First-principles data

PBEsol ΔSCF on r²SCAN+rVV10 geometries run on bare monoclinic-phase HfO₂ (001) substrate, surface Hf atom (bonded to 6 O, and to Cl of the adsorbate; 1.1 Å below the adsorbate-free surface's top heavy atom) beside reacted TiCl4 (split into Cl3Ti (on Hf and O) and Cl (on Hf)), at a coverage of 0.95/nm² (remark: its lab check passed, but had no case like this; the surface is metastable, as it has a lower form; other products may be lower; less sure for a transition metal in a compound) finished: Hf 4f7/2 CLS relative to the substrate component = -0.13 eV